Computed values

Q: What does DFT (r2SCAN) give for Li5PtO5 (C2/m)?
A: The shortest Li–O bond length is 1.93 angstrom and the shortest Pt–O bond length is 1.93 angstrom.